Q: What does transition-state theory on optB88-vdW//r²SCAN+rVV10 give for the reaction O-[C6H15Si]* + Ru(EtCp)2 → O-Ru(EtCp)* + [C6H15Si]EtCp (Ru(EtCp)2 = bis(ethylcyclopentadienyl)ruthenium) at a full inhibitor layer of butyl(dimethylamino)dimethylsilane (bound by SiMe2(nBu)(NMe2) + H* → SiC6H15* + C2H7N; 2.1 per nm²) on amorphous SiO₂ with 4.1 OH/nm² (cell footprint 1.45 nm², gas pressure set to 10 Pa) (remark: not checked against measurements; from a constrained structure, not a true saddle; one patch of a glass that a learned potential made; the slab has a lower form; with estimated vibrations)?
A: The log k (base 10, k in s⁻¹) for the surface reaction from the adsorbed state at 250 °C is -29.6.

Task: estimate the transition-state theory on rev-vdW-DF2//r²SCAN+rVV10 result for the reaction HfI4 → HfI3* + I* at a full inhibitor layer of butylphosphonic acid (bound by BuPO3H2 → PC4H10O3* + ½ H2; 5.7 per nm²), less one molecule per cell, on bare (0001) face of ruthenium (cell footprint 1.57 nm², gas pressure set to 10 Pa) (remark: not checked against measurements; from a constrained structure, not a true saddle; includes a rearrangement of the surface; the inhibitors move aside, over an unknown barrier; the reference layer relaxed to a lower form; the top may be a constrained point on the way into the layer; with estimated vibrations).
Answer: log k (base 10, k in s⁻¹) for the surface reaction from the adsorbed state at 250 °C -10.6

Task: estimate the transition-state theory on rev-vdW-DF2//r²SCAN+rVV10 result for the reaction WF6 → WF5* + F* at a full inhibitor layer of acetic acid (bound by AcOH + OH* → C2H3O2* + H2O; 5.4 per nm²), less one molecule per cell, on amorphous Al₂O₃ with 7.2 OH/nm² (cell footprint 1.11 nm², gas pressure set to 10 Pa) (remark: not checked against measurements; a higher saddle may lie on the way; a surface atom is drawn up, over an unknown barrier; from a constrained structure, not a true saddle; one patch of a glass that a learned potential made; the reference layer relaxed to a lower form; the slab has a lower form; the top may be a constrained point on the way into the layer; with estimated vibrations).
Answer: log k (base 10, k in s⁻¹) for the surface reaction from the adsorbed state at 400 °C -8.5

Q: What does transition-state theory on optB88-vdW//r²SCAN+rVV10 give for the reaction Hacac → acac* + H* (by O-H scission, opening one of the surface's Si-N bonds; Hacac = acetylacetone (enol)) on β-Si3N4(0001) with 6.0 OH and 6.0 NH per nm² (1.50 nm² cell, gas at 10 Pa) (remark: r2SCAN+rVV10 missed its lab check on sticking probabilities; the slab has a lower form; with estimated vibrations)?
A: The log k (base 10, k in s⁻¹) for the surface reaction from the adsorbed state at 250 °C is -7.1.